DFT results

formula; symmetry; functional; remark; energy of mixing ΔE_mix (reference states: K₂AgAs and K₂AuAs, both in space group Cmcm) [meV per atom]
K₄AgAuAs₂; C2/m, #12; r2SCAN; doubtful: it includes the strain energy of another functional's geometry; -3.461